Calculated properties

orthorhombic TiMoGe4 (#22), (110) slab, 8.5 Å film by r²SCAN => work function 4.28 eV
ZrIn2Ga (I4/mmm), (100) surface, 4.1 Å film by PBEsol => work function 3.97 eV
hexagonal BaIr (#194), (11-20) slab, 10.9 Å film by vdW-DF3-opt2 => work function 2.64 eV
trigonal CuZnOS (#156), (11-20) slab, 8.3 Å film by PBEsol => work function 5.71 eV
tetragonal LaIr2In2 (#139), (100) slab, 6.4 Å film by r2SCAN+SOC => work function 4.06 eV
LaY4Al2, (11-20) film, about 8 Å thick (on the ordered crystal's own axes), with In for the outermost Al by PBEsol => work function 3.43 eV
tetragonal UCuSb2 (#129), (100) slab, 6.4 Å film by optB86b-vdW+SOC => work function 4.07 eV
rhombohedral NiB4 (#166), (11-20) slab, 10.1 Å film by PBEsol => work function 5.22 eV
SrRhZn, (100) film, about 9 Å thick (on the ordered crystal's own axes), with Co for the outermost Rh by r²SCAN => work function 3.01 eV
tetragonal BaCu2P2 (#139), (101) slab, 11.3 Å film by PBEsol => work function 4.55 eV
NpNi2Ge2 (I4/mmm), (100) surface, 4.0 Å film by PBEsol (remark: not the ground state) => work function 4.29 eV
monoclinic Pd7Au5 (#12), (100) slab, 19.2 Å film by PBEsol => work function 5.37 eV
hexagonal MgHf4InN2 (#187), (11-20) slab, 8.0 Å film by MVS => work function 3.38 eV
rhombohedral PdRhSe3 (#148), (10-10) slab, 5.5 Å film by optB88-vdW => work function 5.38 eV
cubic VMnFeAl (#216), (110) slab, 8.0 Å film by rev-vdW-DF2 (remark: doubtful) => work function 4.95 eV
monoclinic Ti3InN (#12), (010) slab, 6.2 Å film by vdW-DF-cx => work function 3.43 eV
IrPt2, (10-10) film, about 12 Å thick ({211} on the underlying cubic axes), with Ag for the outermost Pt by r²SCAN => work function 4.68 eV
orthorhombic YMn4Si2 (#65), (110) slab, 14.7 Å film by r²SCAN => work function 5.03 eV
rhombohedral V3W3Ge2 (#155), (10-10) slab, 9.8 Å film by r²SCAN => work function 4.25 eV
Fe2Co2Ge, (0001) film, about 12 Å thick (on the ordered crystal's own axes), with Mn for the outermost Fe by PBEsol => work function 4.01 eV
monoclinic W2O3I4 (#12), sheet, 2 layers by r²SCAN => work function 4.83 eV
TiNb2Ge2 (P4/mbm), (100) surface, 13.5 Å film by vdW-DF3-opt2 => work function 4.35 eV
Co5Te6, (10-11) film, about 11 Å thick, with S for the outermost Te by PBEsol => work function 4.88 eV
trigonal YPd2ZnGa2 (#164), (11-20) slab, 8.5 Å film by r2SCAN+SOC => work function 4.29 eV